With LDA, we obtain for tetragonal (P42/nmc) HfO2 with Ce on 12.5% of the cation sites, with the dopants filling adjacent cation planes in turn, normal to the polar phase's b axis (stress-free, Hf28Ce4O64 cell) (remark: the same calculation in r2SCAN+rVV10 missed its lab check) an energy relative to the polar Pca21 phase of 35.0 meV per formula unit.
Calculations on an O atom (bonded to 2 In and 2 Zn; 3.73 Å from the defect) at interstitial H (charge -1; as a hydroxyl; nearest metals Zn at 2.3 Å, Zn at 2.5 Å, In at 2.8 Å, In at 2.8 Å and Zn at 2.9 Å) in amorphous In-Ga-Zn oxide (In:Ga:Zn = 3:1:2) with r2SCAN (remark: such values missed their lab check; a learned potential made the glass; it may ionize in a larger cell; metals trap two of the electrons, and in HSE06 such forms are almost never as stable as charge +1) yield a quadrupole coupling C_Q of ¹⁷O of 1.82 MHz and a field-gradient asymmetry η of 0.79.
Calculations on SiH₂* → SiH* + H* on Mo(111) with r²SCAN+rVV10//rev-vdW-DF2 (remark: not checked against measurements) yield a reaction energy (each species adsorbed separately) of -0.37 eV.
Calculations on tetrakis(dimethylamido)titanium adsorbed on a full inhibitor layer of aniline (bound by aniline + OH* → C6H6N* + H2O; 2.7 per nm²), less one molecule per cell, on amorphous TiO₂ surface with an OH density of 4.1 nm⁻² (1.46 nm² cell) with HSE06-D3(BJ)//r²SCAN+rVV10 (remark: not checked against measurements; one patch of a glass that a learned potential made) yield a molecular adsorption energy (negative if bound) of -1.54 eV.
Calculations on an N atom (in C16H41HfN4; bonded to 2 C and Hf; N-C 1.46 Å, N-Hf 2.11 Å) of reacted Hf(NEt2)4 (turned into C16H41HfN4 (with H from the slab, on O)) on α-cristobalite SiO₂ (101) with silanol number αOH = 4.9 nm⁻² (single silanols) (coverage 0.61 per nm²) with HSE06 ΔSCF on r²SCAN+rVV10 geometries (remark: its lab check passed, but had no case like this; other products may be lower) yield a core-level N 1s binding energy (from the vacuum level of the adsorbate-free surface, calibrated to one measured line) of 402.06 eV.
With scalar-relativistic r²SCAN, we obtain for an isolated neutral K atom (lowest spin-unrestricted state found) a net number of unpaired spins of 1 and a highest occupied orbital energy of -2.59 eV.
Calculations on a free-standing (101) film of 5 cation layers cut from tetragonal (P42/nmc) Hf0.5Zr0.5O2 (indexed on a 3.6 × 3.6 × 5.2 Å cell, Hf and Zr in alternate planes, at -3% biaxial strain, bare) with r²SCAN+rVV10 (remark: the same calculation in HSE06 missed its lab check; the k-mesh can miss a band edge) yield an ionisation energy (from the bulk band edge, polarization's positive face) of 7.42 eV and an ionisation energy (from the bulk band edge, polarization's negative face) of 7.98 eV.
With r²SCAN on r²SCAN+rVV10 geometries, we obtain for a C atom (in C4F3; bonded to C, and to 2 Ru and Al of the surface) of reacted hexafluorobutadiene (split into 3 × F (on Al and Ru) and C4F3 (on Al and Ru)) on RuAl(110) (clean surface) (coverage 1.00 per nm²) (remark: other products may be lower) a Bader charge of C (ground state) of -0.62 e, a Bader charge of C (with the core hole, counting its charge) of -1.23 e and an adsorbate's gain of Bader electrons with the core hole (which overstates the charge transfer) of 1.07.
With r²SCAN+rVV10, we obtain for the reaction OH* + BuSH → SBu* + H2O (BuSH = butanethiol) on hydroxylated wurtzite ZnO(0001), with 5.6 bridging OH per nm² (1.08 nm² cell) (remark: not checked against measurements; the polar slab has an unscreened field) a reaction energy (from the separated reactants to the adsorbed products) of -2.04 eV, a reaction energy (from the separated reactants to the separated products) of -0.77 eV, a reaction energy (from the separated reactants to the separated products, with the surface annealed) of -0.98 eV and a desorption energy of the gaseous product of 1.27 eV.
With LC-ωPBE-D3(BJ)/SMD//B3LYP-D4, we obtain for the wet-etch step in which aqueous H₂O₂ breaks the Si-O bond of the SiO₂ cluster model Si(OSiH₃)F₂-OSiH₃ while keeping its own O-O bond (3 further explicit waters, etchant at 1 mol/L, associative path) (remark: this method missed its lab check) a Gibbs energy of the reactant complex relative to the separated reactants (25 °C) of 34.2 kJ/mol, a Gibbs energy of the intermediate relative to the separated reactants (adduct, 25 °C) of 58.5 kJ/mol, a Gibbs energy of the second transition state relative to the separated reactants (Si-O breaks and H transfer, 25 °C) of 79.3 kJ/mol and a Gibbs energy of the product complex relative to the separated reactants (25 °C) of 67.3 kJ/mol.
With harmonic transition-state theory on RPBE//rev-vdW-DF2, we obtain for IrH(PF₃)₂* → Ir(PF₃)₂* + H* on Ir(111) a log10 of the forward rate constant in s⁻¹ (200 °C) of 10.9, a log10 of the forward rate constant in s⁻¹ (300 °C) of 11.3, a log10 of the forward rate constant in s⁻¹ (400 °C) of 11.5 and a log10 of the backward rate constant in s⁻¹ (300 °C, per site at unit coverages) of 11.9.
With r²SCAN+rVV10//rev-vdW-DF2, we obtain for the ligand dissociation step Ru[C(CH2)3](CO)₂(ad) → Ru(CO)₂(ad) + C(CH2)3(ad) at the (0001) face of Ru (tmm: trimethylenemethane) (remark: the same calculation in rev-vdW-DF2 missed its lab check; the saddle has no imaginary mode on a rigid slab) an activation barrier from the adsorbed reactant of 0.51 eV.
With r²SCAN+rVV10, we obtain for P42/nmc ZrO₂ containing 12.5 cation% Ta and compensating cation vacancies on 3.12% of the cation sites (stress-free, one quasi-random Zr27Ta4O64 cell) (remark: not checked against measurements) a calculated band gap (counting any defect levels) of 4.06 eV.
Calculations on an In atom (bonded to 6 O at 2.07 to 2.39 Å) in non-crystalline In-Ga oxide of metal composition In:Ga = 3:1 (defect-free, quenched sample 1) with r²SCAN with semicore states (remark: such values missed their lab check, which had only other elements; a learned potential made the glass) yield a quadrupole coupling C_Q of ¹¹⁵In of -265 MHz.
With ωB97M-V//ωB97X-D3(BJ), we obtain for gaseous TeBr3 (name: tellurium tribromide) (remark: not checked against measurements) a vertical ionization energy of 8.81 eV, an adiabatic ionization energy of 7.56 eV, a vertical electron affinity of 3.05 eV, an adiabatic electron affinity of 3.84 eV and an anion vertical detachment energy of 4.06 eV.
Calculations on Cu(acac)2 adsorbed on Al-terminated θ-CuAl2(001) precovered with 1.6 CH3CH(CH2)CH3 per nm² (1.83 nm² cell, acac: acetylacetonate) with optB88-vdW//rev-vdW-DF2 (remark: the same calculation in rev-vdW-DF2 missed its lab check on clean surfaces; a bond is so stretched that an adsorbate may be little more than its pieces; the layer rearranges into a lower form than its reference; a pose with a barely broken bond is lower; an adsorbed state may be short-lived; it may split as it lands; it binds differently on the clean surface) yield a change in adsorption energy from the clean surface (positive if weaker) of -0.04 eV.
Calculations on the CoAl(110) slab with one Sn atom substituted at the Co site 0.2 Å below its Al/Co-terminated surface (Sn relaxes off the site) with r²SCAN+rVV10 on rescaled rev-vdW-DF2 geometries (remark: the same calculation in rev-vdW-DF2 missed its lab check on pure metals; the slab may have a lower magnetic state; metastable, as the impurity lies lower away from the site) yield a substitution energy (Sn taken from solid α-Sn, Co returned to ferromagnetic solid Co) of -0.04 eV and a segregation energy (from the like site 4.1 Å deep, negative if this site is favored) of -4.27 eV.
With rev-vdW-DF2, we obtain for subsurface O interstitial in Pd(111) (1.7 O atoms/nm², most stable site 2.15 to 4.3 Å deep) a vibrational frequency of O in the fixed host (lowest of three modes) of 503 cm⁻¹, a vibrational frequency of O in the fixed host (middle of three modes) of 504 cm⁻¹ and a vibrational frequency of O in the fixed host (highest of three modes) of 516 cm⁻¹.
With scalar-relativistic r²SCAN, we obtain for the K–Pt pair (neutral atoms, isolated) (lowest electronic state found, spin-unrestricted) an expectation value of S² (0.3 Å apart) of 0.75, an expectation value of S² (0.35 Å apart) of 0.75, an expectation value of S² (0.4 Å apart) of 0.75, an expectation value of S² (0.45 Å apart) of 0.76, an expectation value of S² (0.5 Å apart) of 0.76 and an expectation value of S² (0.6 Å apart) of 0.75.
With ωB97M-V//ωB97X-D3(BJ), we obtain for the gas-phase dissociative ionization e⁻ + MoCp2F → MoCp2⁺ + F + 2 e⁻ (remark: not checked against measurements) a thermochemical threshold energy at 0 K of 10.35 eV.
Calculations on the reaction [C4H10O3P]H* + HfCp(NMe2)3 → [C4H10O3P]Hf(C5H5)(NMe2)2* + HNMe2 (HfCp(NMe2)3 = (cyclopentadienyl)tris(dimethylamido)hafnium) at a full inhibitor layer of butylphosphonic acid (bound by BuPO3H2 → PC4H10O3* + ½ H2; 5.4 per nm²), less one molecule per cell, on bare tungsten(110) (1.48 nm² cell, gas at 10 Pa) with transition-state theory on r²SCAN+rVV10 (remark: not checked against measurements; a higher saddle may lie on the way; an unconfirmed saddle; the reference layer relaxed to a lower form; with estimated vibrations) yield a Arrhenius activation energy of the reaction from the adsorbed state (250 °C) of 1.23 eV, a log10 of the prefactor of the reaction from the adsorbed state in s⁻¹ (250 °C) of 8.2, a log10 of the rate constant of the reaction from the adsorbed state in s⁻¹ (250 °C) of -3.7 and a log10 of the reaction probability per collision (250 °C) of -17.8.
With RPBE//rev-vdW-DF2, we obtain for HI adsorbed on Si-terminated TaSi2(10-12) (remark: the same calculation in rev-vdW-DF2 missed its lab check) an adsorption energy (negative if bound) of 0.04 eV.
Calculations on one H sitting in an O vacancy of amorphous Ga-Zn oxide having Ga:Zn = 5:1 with HSE06 (remark: a learned potential made the glass; not checked against measurements; leaves out levels buried in the valence band) yield a standard deviation over sites of the filled Kohn-Sham defect level (charge -1) of 0.31 eV.
With ωB97M-V//ωB97X-D3(BJ), we obtain for the gas-phase DEA reaction e⁻ + RuI → Ru⁻ + I (remark: not checked against measurements; includes a large, rough spin-orbit shift; an atom's spin-orbit lowering may be too small) a thermochemical threshold energy at 0 K of 1.77 eV.
With HSE06 ΔSCF on r²SCAN geometries, we obtain for S on N's site in wurtzite GaN (space group P63mc) (charge +1, atom: N with 4 Ga at 1.91 to 1.96 Å, 3.3 Å from the defect) (remark: such values missed their lab check) a core-level N 1s binding-energy shift (relative to the perfect crystal) of 0.48 eV.
With RPBE + transition-state theory with r²SCAN vibrations, we obtain for Si–vacancy pair on the Ni sublattice in Ni₂Si (dinickel silicide) (space group Pnma) (remark: the same calculation in r2SCAN missed its lab check on diffusion in compounds) a log10 of the defect's own diffusion coefficient in cm²/s at 300 °C (along b) of -12.1.
Calculations on Si–Si backbond cleavage by aqueous HF₂⁻ at SiF-Si in the H-terminated Si9 dimer cluster model of Si(100) (3 further explicit waters, etchant at 1 mol/L, associative path) with ωB97M-V/SMD//B3LYP-D4 (remark: this method missed its lab check; no saddle was found, so a constrained structure stands in for it) yield an electronic energy of the second transition state relative to the separated reactants (Si-Si breaks) of 2.4 kJ/mol and an electronic energy of the third transition state relative to the separated reactants (Si-F forms and H transfer) of 14.9 kJ/mol.
Calculations on gaseous W(C10H9)(allyl)(CO)2 (C10H9 has SMILES Cc1cc2cccc[c-]2c1) (from the crystal with space group P21/c, 4 formula units per primitive cell, hypothetical packing copied from the Mo analogue) with rev-vdW-DF2 yield a dipole moment of 5.10 D and a mean W-C bond length of 2.266 Å.
With r2SCAN, we obtain for an O atom (bonded to 3 In and 1 Zn; 3.90 Å from the defect) at interstitial H (charge -1; as a hydroxyl; nearest metals In at 2.4 Å, In at 2.6 Å, Zn at 2.6 Å, In at 2.6 Å and In at 3.3 Å) in amorphous phase of In-Ga-Zn-O with 2:1:1 cation stoichiometry (remark: not checked against measurements; a learned potential made the glass; it may ionize in a larger cell; metals trap two of the electrons, and in HSE06 such forms are almost never as stable as charge +1; without the cell's charged background, about 0.2 eV higher per unit of positive charge; with the core hole its sign may differ) an initial-state O 1s binding-energy shift (relative to its element's mean in the defect-free film) of -0.63 eV and an initial-state O 1s binding-energy shift (relative to the same atom without the defect) of -0.20 eV.
With r2SCAN, we obtain for a Σ = 13, (431)[-111] symmetrical tilt boundary in f.c.c. Au (remark: not checked against measurements; may depend on the cell's size) a work of separation to the crystal's plain, relaxed faces of 1.71 J/m².
Calculations on an O atom (bonded to 1 In and 2 Ga; 2.20 Å from the defect) at an O vacancy holding one H (charge +1; as H on metal; the missing O was bonded to 1 In, 2 Ga and 1 Zn; nearest metals Ga at 2.0 Å, Ga at 2.2 Å, Zn at 2.2 Å, In at 2.6 Å and Ga at 2.9 Å) in amorphous phase of In-Ga-Zn-O with 2:3:1 cation stoichiometry with HSE06 on r²SCAN geometries (remark: such values missed their lab check; a learned potential made the glass; includes a lasting rearrangement of the glass) yield a quadrupole coupling C_Q of ¹⁷O of 6.35 MHz.
Calculations on the reaction Si-H* + WF6 → Si-WF5* + HF (ligand exchange on a hydrogen-ended surface) on Si₀.₅Ge₀.₅(100)(2×1)-H with all dimer atoms singly H-terminated (1.22 nm² cell) with transition-state theory on HSE06-D3(BJ)//r²SCAN+rVV10 with a ωB97M-V cluster correction (remark: not checked against measurements; a higher saddle may lie on the way; one random arrangement of the alloy) yield a log10 of the rate of crossing the barrier in s⁻¹ (from the gas at 1 Torr, per free site, 100 °C) of -20.2, a log10 of the rate of crossing the barrier in s⁻¹ (from the gas at 1 Torr, per free site, 200 °C) of -15.6, a log10 of the rate of crossing the barrier in s⁻¹ (from the gas at 1 Torr, per free site, 300 °C) of -12.6, a log10 of the rate of crossing the barrier in s⁻¹ (from the gas at 1 Torr, per free site, 400 °C) of -10.4, a log10 of the rate constant of crossing the barrier in s⁻¹ (from the adsorbed state, 100 °C) of -14.1 and a log10 of the rate constant of crossing the barrier in s⁻¹ (from the adsorbed state, 200 °C) of -8.6.